* monoclinic Be2CdSe3 [Cc, monoclinic]: PET-OMAD-S+D3(BJ) (machine-learned potential) bulk modulus 70 GPa
* orthorhombic SrCu2O3 [Pmmn, orthorhombic], -2% uniaxial strain parallel to [001]: DFT-PBEsol DOS within ~0.4 eV of EF 0.305 states/eV per atom, strain energy Es 1.889 meV per atom, longitudinal stress in uniaxial tension (+) or compression (−) -2.031 GPa
* NOBrF4 [I4cm], at 1 GPa: r²SCAN+D3(BJ) electron band mass 2.29 m₀
* ZnHgS2 [P21/m]: DFT (LDA) bulk modulus 18 GPa
* trigonal LiCrTe2 [P-3m1, trigonal], moments aligned in the same direction: DFT-HSE06 magnetic moment 0.8 Bohr magnetons per atom
* orthorhombic HfTiCr4 [Pmma, orthorhombic], -1.5% uniaxial strain parallel to [100]: PET-OMat-S (machine-learned potential) V/N 14 Å³/atom
* hexagonal Zr2Pt2GaAl [P-6m2, hexagonal]: PET-OMat-S (machine-learned potential) C44 36.27 GPa, VRH Poisson's ratio 0.344, longitudinal wave speed cL in a polycrystal 4.450 km/s, transverse acoustic velocity vT in polycrystalline form 2.173 km/s, θD from elastic constants 280.6 K
* Sc2SeO5 [Aem2]: DD-RSH-CAM calculated direct band gap 6.231 eV
* tetragonal Fe4MnPdPt4Ni2 [P4mm, tetragonal]: DFT-PBEsol magnetic moment 1.5 Bohr magnetons per atom
* tetragonal PdNi2In [P4/mmm, tetragonal], (001)-plane biaxial strain: +2%: DFT-PBEsol magnetic moment 0.1 Bohr magnetons per atom
* ZrMoSi2C4 [P3m1]: MACE-MPA-0 (machine-learned potential) (remark: doubtful: it relaxed to a cell whose proportions differ from the given one's by over 8%) C44 50.51 GPa, VRH Poisson's ratio 0.337, longitudinal wave speed cL in a polycrystal 7.327 km/s, transverse acoustic velocity vT in polycrystalline form 3.637 km/s, θD from elastic constants 525.7 K
* orthorhombic Al3W3Mo2 [Cmm2, orthorhombic]: EAM (force field) (remark: doubtful: it relaxed to a cell whose proportions differ from the given one's by over 8%) V/N 17 Å³/atom